a-InGaZnO (In:Ga:Zn = 4:2:3), Zn atom (neighbours O at 1.96, 1.97, 1.97 and 1.98 Å; nearest metal Ga at 3.04 Å; 4.7 Å from the defect) at an O vacancy holding one H (charge 0; as H on metal; the missing O was bonded to 2 In and 2 Zn; nearest metals In at 1.9 Å, Zn at 2.2 Å, In at 2.3 Å, Zn at 2.3 Å and In at 3.3 Å) by LAK on r2SCAN geometries (remark: not checked against measurements; a learned potential made the glass; the isotropic part lacks core polarization; this form is never the stable one in HSE06) -> isotropic ⁶⁷Zn hyperfine coupling 9.4 MHz, principal ⁶⁷Zn hyperfine value (smallest in size) 8.4 MHz, principal ⁶⁷Zn hyperfine value (middle in size) 9.1 MHz, principal ⁶⁷Zn hyperfine value (largest in size) 10.7 MHz
a-In-Zn-O (cation ratio In:Zn = 1:5), Zn atom (neighbours O at 1.91, 1.94, 1.98 and 2.00 Å; nearest metal Zn at 2.87 Å; 5.08 Å from the defect) at an O vacancy with one H 2.0 Å away (charge 0; as H on metal; the missing O was bonded to 4 Zn; the metals nearest to the vacant site are Zn at 1.9 Å, Zn at 1.9 Å, Zn at 2.3 Å, Zn at 2.4 Å and Zn at 3.4 Å) by LAK on r2SCAN geometries (remark: not checked against measurements; a learned potential made the glass; it may ionize in a larger cell; the isotropic part lacks core polarization; this form is never the stable one in HSE06) -> isotropic ⁶⁷Zn hyperfine coupling 19.5 MHz, principal ⁶⁷Zn hyperfine value (smallest in size) 17.9 MHz, principal ⁶⁷Zn hyperfine value (middle in size) 18.5 MHz, principal ⁶⁷Zn hyperfine value (largest in size) 22.0 MHz
a-Ga-Zn-O (cation ratio Ga:Zn = 1:5), Zn atom (neighbours O at 1.94, 1.96, 2.00 and 2.09 Å; nearest metal Ga at 2.86 Å; 4.67 Å from the defect) at an O vacancy with one H 2.4 Å away (charge 0; as H on metal; the missing O was bonded to 1 Ga and 3 Zn; the metals nearest to the vacant site are Ga at 1.7 Å, Zn at 2.1 Å, Zn at 2.1 Å, Zn at 2.5 Å and Ga at 3.2 Å) by HSE06 on r2SCAN geometries (remark: not checked against measurements; a learned potential made the glass; the isotropic part lacks core polarization; this form is never the stable one in HSE06) -> isotropic ⁶⁷Zn hyperfine coupling 4.4 MHz, principal ⁶⁷Zn hyperfine value (smallest in size) 4.0 MHz, principal ⁶⁷Zn hyperfine value (middle in size) 4.1 MHz, principal ⁶⁷Zn hyperfine value (largest in size) 5.1 MHz
InGaZnO$_{4}$ (amorphous, quench rate = 3 K/ps), Zn atom (neighbours O at 2.05, 2.07, 2.15, 2.20 and 2.46 Å; nearest metal Ga at 2.77 Å; 3.36 Å from the defect) at an O vacancy holding one H (charge 0; as H on metal; the missing O was bonded to 2 In and 1 Ga; nearest metals Ga at 1.7 Å, In at 2.0 Å, In at 2.4 Å, Ga at 3.3 Å and Zn at 3.4 Å) by HSE06 on r2SCAN geometries (remark: not checked against measurements; a learned potential made the glass; it may ionize in a larger cell; the isotropic part lacks core polarization; this form is never the stable one in HSE06) -> isotropic ⁶⁷Zn hyperfine coupling 163 MHz, principal ⁶⁷Zn hyperfine value (smallest in size) 155 MHz, principal ⁶⁷Zn hyperfine value (middle in size) 158 MHz, principal ⁶⁷Zn hyperfine value (largest in size) 177 MHz
a-InGaZnO (In:Ga:Zn = 1:3:6), Zn atom (neighbours O at 1.96, 1.98, 2.01, 2.08 and 2.28 Å; nearest metal Ga at 2.86 Å; 4.99 Å from the defect) at an O vacancy holding one H (charge 0; as H on metal; the missing O was bonded to 1 In, 1 Ga and 1 Zn; nearest metals Ga at 2.1 Å, Zn at 2.2 Å, In at 2.2 Å, Zn at 3.3 Å and Zn at 3.5 Å) by HSE06 on r2SCAN geometries (remark: not checked against measurements; a learned potential made the glass; it may ionize in a larger cell; the isotropic part lacks core polarization; this form is never the stable one in HSE06) -> isotropic ⁶⁷Zn hyperfine coupling 27.5 MHz, principal ⁶⁷Zn hyperfine value (smallest in size) 26.9 MHz, principal ⁶⁷Zn hyperfine value (middle in size) 27.0 MHz, principal ⁶⁷Zn hyperfine value (largest in size) 28.7 MHz
a-In-Zn-O (cation ratio In:Zn = 1:2), Zn atom (neighbours O at 1.87 and 1.90 Å; nearest metal Zn at 2.64 Å; 2.28 Å from the defect) with the most spin in its sphere at an O vacancy holding one H (charge 0; as H on metal; the missing O was bonded to 1 In and 3 Zn; nearest metals Zn at 2.0 Å, Zn at 2.3 Å, Zn at 2.3 Å, In at 2.4 Å and Zn at 2.7 Å) by HSE06 on r2SCAN geometries (remark: not checked against measurements; a learned potential made the glass; it may ionize in a larger cell; the isotropic part lacks core polarization; this form is never the stable one in HSE06) -> isotropic ⁶⁷Zn hyperfine coupling 321 MHz, principal ⁶⁷Zn hyperfine value (smallest in size) 308 MHz, principal ⁶⁷Zn hyperfine value (middle in size) 315 MHz, principal ⁶⁷Zn hyperfine value (largest in size) 341 MHz